Simulation summary

V2TiHfO8, atomically thin sheet | GGA-PBEsol | vacuum work function: 6.13 eV
B2 ruthenium monosilicide(110) surface, 4.1-Å-thick slab | LDA | vacuum work function: 5.07 eV